DFT results

crystal, system, functional, remark, mean length of the bonds involved in the stretch [Å]
"hydroxylated α-cristobalite SiO2(101) (single silanols, 4.9 OH/nm²)", "band of the O-H stretch of OH bonded to Hf (the 2nd highest in wavenumber of 3 such; one mode per cell) at the reacting site after the step O-Hf(C5H5)(OH)2* + H2O → O-Hf(OH)3* + CpH (earlier: HfCp(NMe2)3 binds at O-H and loses NMe2 as HNMe2, then H2O replaces the grafted group's NMe2 with OH, releasing HNMe2 (twice)), in-plane cell area of 1.6 nm²", rev-vdW-DF2, the product may have lower forms, 0.968